{"formula": "fluorinated (-111) face of monoclinic-phase HfO2 carrying 18.3 fluorine atoms per square nanometer", "case": "surface Hf atom (bonded to 4 O and 3 F; 2.7 Å below the adsorbate-free surface's top heavy atom) beside intact adsorbed SiMe3Cl, adsorbed at an areal density of 0.76/nm²", "xc": "PBEsol ΔSCF on r2SCAN+rVV10 geometries", "remark": "its lab check passed, but had no case like this; the surface is metastable, as it has a lower form; its calibration, in a metal, may not carry over; a bond of the surface opens; less sure for a transition metal in a compound", "Hf 4f7/2 core-electron binding energy (CEBE) from the adsorbate-free substrate's vacuum level on a scale anchored to one measured line [eV]": 24.01}